Simulation summary

When interstitial Ag at the Te core of the 30° Shockley partial in CdTe (space group F-43m) (b = 1/6⟨112⟩, ξ ∥ ⟨110⟩, slip plane (111), lowest-energy core configuration found, one defect every 18.5 Å along the line) is calculated with r2SCAN, the distance from Ag to its nearest atom (in the bulk, charge +1) is 2.89 Å and the Löwdin charge of Ag (in the bulk, charge +1) is 0.49 e.